{"formula": "monoclinic ordered In0.5Ga0.25Al0.25N", "sg": "Pm, no. 6", "case": "neutral Al self-interstitial (Al_i), pure-element reservoirs, 32-atom supercell", "xc": "AM05", "remark": "doubtful: it includes the strain energy of another functional's geometry", "formation energy [eV]": 4.20}
{"formula": "InGaAl2O6", "sg": "R3", "case": "neutral O vacancy (4-fold site), 40-atom cell, from the pure elements", "xc": "PBE", "formation energy [eV]": 4.34}
{"formula": "Nb2O5", "case": "neutral O vacancy (VO) (site 1 of 5) in a sheet, 28-atom host supercell, O-rich regime", "xc": "r2SCAN", "formation energy [eV]": 6.01}
{"formula": "SiGe3N4O2", "sg": "P1", "case": "neutral H interstitial, 30-atom cell, from the pure elements", "xc": "LAK", "remark": "doubtful: it includes the strain energy of another functional's geometry", "formation energy [eV]": 2.51}